amorphous In-Ga-Zn oxide (In:Ga:Zn = 1:2:1), O atom (bonded to 2 In, 1 Ga and 1 Zn; 2.99 Å from the defect) at an O vacancy holding two H (charge +2; as one H on metal and a hydroxyl; the missing O was bonded to 2 In, 1 Ga and 1 Zn; nearest metals Zn at 2.0 Å, Ga at 2.1 Å, In at 2.5 Å, In at 2.9 Å and Ga at 3.2 Å)
functional: DFT (r2SCAN)
remark: not checked against measurements; a learned potential made the glass; without the cell's charged background, about 0.2 eV higher per unit of positive charge; with the core hole its sign may differ
initial-state O 1s core-level binding energy shift relative to the O average in the defect-free film: -0.08 eV
initial-state oxygen 1s core-electron binding energy minus that of the same atom without the defect: -0.16 eV

amorphous In-Ga oxide (In:Ga = 1:1), O atom (bonded to 3 Ga; 2.81 Å from the defect) at interstitial H (charge -1; as a hydroxyl; nearest metals Ga at 2.5 Å, In at 2.7 Å, Ga at 2.8 Å, In at 3.1 Å and Ga at 3.3 Å)
functional: DFT (r2SCAN)
remark: not checked against measurements; a learned potential made the glass; it may ionize in a larger cell; metals trap two of the electrons, and in HSE06 such forms are almost never as stable as charge +1; includes a lasting rearrangement of the glass; without the cell's charged background, about 0.2 eV higher per unit of positive charge; with the core hole its sign may differ
initial-state O 1s core-level binding energy shift relative to the O average in the defect-free film: 0.14 eV
initial-state oxygen 1s core-electron binding energy minus that of the same atom without the defect: -0.33 eV

amorphous InGaZnO_x (In/Ga/Zn molar ratio 1/3/2), O atom (of a hydroxyl; neighbours Ga at 1.91 Å (which has 5 O), Zn at 2.38 Å (5 O), In at 2.44 Å (4 O); H at 0.988 Å; 0.99 Å from the defect) at interstitial H (charge -1; as a hydroxyl; nearest metals Ga at 2.4 Å, Ga at 2.5 Å, Zn at 2.6 Å, Zn at 2.7 Å and In at 2.8 Å)
functional: DFT (r2SCAN)
remark: not checked against measurements; a learned potential made the glass; metals trap two of the electrons, and in HSE06 such forms are almost never as stable as charge +1; without the cell's charged background, about 0.2 eV higher per unit of positive charge; with the core hole its sign may differ
initial-state O 1s core-level binding energy shift relative to the O average in the defect-free film: -0.53 eV
initial-state oxygen 1s core-electron binding energy minus that of the same atom without the defect: -0.47 eV

InGaZnO4 (amorphous, quench rate = 270 K/ps), O atom (bonded to 1 In, 1 Ga and 1 Zn; 3.96 Å from the defect) at interstitial H (charge -1; as a hydroxyl; nearest metals Ga at 2.5 Å, In at 2.7 Å, Zn at 3.0 Å, In at 3.4 Å and In at 3.5 Å)
functional: DFT (r2SCAN)
remark: not checked against measurements; a learned potential made the glass; it may ionize in a larger cell; metals trap two of the electrons, and in HSE06 such forms are almost never as stable as charge +1; without the cell's charged background, about 0.2 eV higher per unit of positive charge; with the core hole its sign may differ
initial-state O 1s core-level binding energy shift relative to the O average in the defect-free film: -0.43 eV
initial-state oxygen 1s core-electron binding energy minus that of the same atom without the defect: -0.35 eV

amorphous InGaZnO_x (In/Ga/Zn molar ratio 2/1/2), O atom (bonded to 1 In, 1 Ga and 1 Zn; 3.47 Å from the defect) at interstitial H (charge -1; as a hydroxyl; nearest metals Zn at 2.3 Å, Ga at 2.5 Å, Ga at 2.5 Å, Zn at 2.6 Å and Zn at 2.8 Å)
functional: DFT (r2SCAN)
remark: not checked against measurements; a learned potential made the glass; metals trap two of the electrons, and in HSE06 such forms are almost never as stable as charge +1; without the cell's charged background, about 0.2 eV higher per unit of positive charge; with the core hole its sign may differ
initial-state O 1s core-level binding energy shift relative to the O average in the defect-free film: 0.20 eV
initial-state oxygen 1s core-electron binding energy minus that of the same atom without the defect: 0.13 eV

amorphous InGaZnO_x (In/Ga/Zn molar ratio 4/2/3), O atom (neighbours Ga at 1.91 Å (which has 4 O), Zn at 2.00 Å (3 O), In at 2.13 Å (5 O); 2.35 Å from the defect) at an O vacancy holding one H (charge -1; as H on metal; the missing O was bonded to 1 In, 1 Ga and 2 Zn; nearest metals Zn at 1.6 Å, In at 2.0 Å, In at 2.2 Å, Zn at 2.3 Å and Ga at 3.0 Å)
functional: DFT (r2SCAN)
remark: not checked against measurements; a learned potential made the glass; it may ionize in a larger cell; metals trap two of the electrons, and in HSE06 such forms are almost never as stable as charge +1; without the cell's charged background, about 0.2 eV higher per unit of positive charge; with the core hole its sign may differ
initial-state O 1s core-level binding energy shift relative to the O average in the defect-free film: -0.11 eV
initial-state oxygen 1s core-electron binding energy minus that of the same atom without the defect: -0.95 eV

amorphous indium-gallium oxide (3:1 In:Ga), O atom (bonded to 4 In; 2.32 Å from the defect) at an O vacancy holding two H (charge 0; as two H on metals; the missing O was bonded to 3 In; nearest metals In at 1.9 Å, In at 2.1 Å, In at 2.1 Å, In at 3.7 Å and In at 3.7 Å)
functional: DFT (r2SCAN)
remark: not checked against measurements; a learned potential made the glass; with the core hole its sign may differ
initial-state O 1s core-level binding energy shift relative to the O average in the defect-free film: 0.18 eV
initial-state oxygen 1s core-electron binding energy minus that of the same atom without the defect: 0.06 eV

amorphous InGaZnO_x (In/Ga/Zn molar ratio 3/1/2), O atom (bonded to 3 In and 1 Zn; 3.78 Å from the defect) at an O vacancy holding two H (charge +2; as one H on metal and a hydroxyl; the missing O was bonded to 2 In and 1 Ga; nearest metals Ga at 1.8 Å, In at 2.2 Å, In at 2.4 Å, Ga at 3.4 Å and Zn at 3.5 Å)
functional: DFT (r2SCAN)
remark: not checked against measurements; a learned potential made the glass; without the cell's charged background, about 0.2 eV higher per unit of positive charge; with the core hole its sign may differ
initial-state O 1s core-level binding energy shift relative to the O average in the defect-free film: 0.38 eV
initial-state oxygen 1s core-electron binding energy minus that of the same atom without the defect: 0.00 eV

amorphous InGaZnO_x (In/Ga/Zn molar ratio 2/1/3), O atom (bonded to 2 In and 2 Zn; 3.21 Å from the defect) at interstitial H (charge +1; as a hydroxyl; nearest metals Zn at 2.3 Å, Zn at 2.4 Å, Ga at 2.5 Å, In at 2.9 Å and In at 2.9 Å)
functional: DFT (r2SCAN)
remark: not checked against measurements; a learned potential made the glass; without the cell's charged background, about 0.2 eV higher per unit of positive charge; with the core hole its sign may differ
initial-state O 1s core-level binding energy shift relative to the O average in the defect-free film: -0.40 eV
initial-state oxygen 1s core-electron binding energy minus that of the same atom without the defect: 0.08 eV

amorphous-phase Ga2O3, O atom (bonded to 3 Ga; 2.57 Å from the defect) at an O vacancy holding one H (charge +1; as H on metal; the missing O was bonded to 3 Ga; nearest metals Ga at 1.8 Å, Ga at 1.9 Å, Ga at 2.4 Å, Ga at 3.3 Å and Ga at 3.6 Å)
functional: DFT (r2SCAN)
remark: not checked against measurements; a learned potential made the glass; without the cell's charged background, about 0.2 eV higher per unit of positive charge; with the core hole its sign may differ
initial-state O 1s core-level binding energy shift relative to the O average in the defect-free film: 0.38 eV
initial-state oxygen 1s core-electron binding energy minus that of the same atom without the defect: 0.12 eV

amorphous InGaZnO_x (In/Ga/Zn molar ratio 2/1/1), O atom (bonded to 1 In, 1 Ga and 2 Zn; 3.38 Å from the defect) at an O vacancy (charge 0; the missing O was bonded to 2 In and 1 Ga; nearest metals Ga at 1.6 Å, In at 1.9 Å, In at 2.6 Å, Zn at 2.7 Å and Zn at 2.9 Å)
functional: DFT (r2SCAN)
remark: not checked against measurements; a learned potential made the glass; with the core hole its sign may differ
initial-state O 1s core-level binding energy shift relative to the O average in the defect-free film: -0.11 eV
initial-state oxygen 1s core-electron binding energy minus that of the same atom without the defect: -0.07 eV

amorphous indium-zinc oxide (2:1 In:Zn), O atom (of a hydroxyl; neighbours Zn at 2.14 Å (which has 5 O), In at 2.17 Å (6 O), In at 2.22 Å (6 O); H at 0.980 Å; 0.98 Å from the defect) at interstitial H (charge +1; as a hydroxyl; nearest metals In at 2.6 Å, In at 2.6 Å, Zn at 2.7 Å, Zn at 2.8 Å and Zn at 3.0 Å)
functional: DFT (r2SCAN)
remark: not checked against measurements; a learned potential made the glass; includes a lasting rearrangement of the glass; without the cell's charged background, about 0.2 eV higher per unit of positive charge; with the core hole its sign may differ
initial-state O 1s core-level binding energy shift relative to the O average in the defect-free film: 1.10 eV
initial-state oxygen 1s core-electron binding energy minus that of the same atom without the defect: 1.25 eV

amorphous InGaZnO_x (In/Ga/Zn molar ratio 5/1/3), O atom (bonded to 4 In; 3.28 Å from the defect) at interstitial H (charge -1; as a hydroxyl; nearest metals Zn at 2.6 Å, In at 2.8 Å, In at 2.9 Å, In at 3.1 Å and In at 3.1 Å)
functional: DFT (r2SCAN)
remark: not checked against measurements; a learned potential made the glass; metals trap two of the electrons, and in HSE06 such forms are almost never as stable as charge +1; includes a lasting rearrangement of the glass; without the cell's charged background, about 0.2 eV higher per unit of positive charge; with the core hole its sign may differ
initial-state O 1s core-level binding energy shift relative to the O average in the defect-free film: -0.60 eV
initial-state oxygen 1s core-electron binding energy minus that of the same atom without the defect: 0.01 eV

amorphous InGaZnO_x (In/Ga/Zn molar ratio 3/2/1), O atom (bonded to 2 Ga and 1 Zn; 3.99 Å from the defect) at an O vacancy (charge 0; the missing O was bonded to 2 In and 2 Ga; nearest metals In at 1.9 Å, Ga at 2.2 Å, In at 2.3 Å, Ga at 2.4 Å and In at 2.9 Å)
functional: DFT (r2SCAN)
remark: not checked against measurements; a learned potential made the glass; with the core hole its sign may differ
initial-state O 1s core-level binding energy shift relative to the O average in the defect-free film: -0.34 eV
initial-state oxygen 1s core-electron binding energy minus that of the same atom without the defect: 0.03 eV

amorphous InGaZnO_x (In/Ga/Zn molar ratio 4/1/1), O atom (bonded to 1 In, 1 Ga and 1 Zn; 3.22 Å from the defect) at an O vacancy (charge +2; the missing O was bonded to 3 In and 1 Ga; nearest metals In at 2.2 Å, In at 2.4 Å, Ga at 2.6 Å, In at 2.8 Å and In at 3.8 Å)
functional: DFT (r2SCAN)
remark: not checked against measurements; a learned potential made the glass; without the cell's charged background, about 0.2 eV higher per unit of positive charge; with the core hole its sign may differ
initial-state O 1s core-level binding energy shift relative to the O average in the defect-free film: 0.63 eV
initial-state oxygen 1s core-electron binding energy minus that of the same atom without the defect: 0.33 eV

amorphous indium-zinc oxide (1:5 In:Zn), O atom (bonded to 1 In and 2 Zn; to 1 In and 3 Zn without the defect; 2.95 Å from the defect) at an O vacancy holding one H (charge +1; as H on metal; the missing O was bonded to 1 In and 3 Zn; nearest metals Zn at 1.9 Å, Zn at 2.0 Å, In at 2.4 Å, Zn at 2.8 Å and Zn at 3.1 Å)
functional: DFT (r2SCAN)
remark: not checked against measurements; a learned potential made the glass; without the cell's charged background, about 0.2 eV higher per unit of positive charge; with the core hole its sign may differ
initial-state O 1s core-level binding energy shift relative to the O average in the defect-free film: 0.04 eV
initial-state oxygen 1s core-electron binding energy minus that of the same atom without the defect: 0.14 eV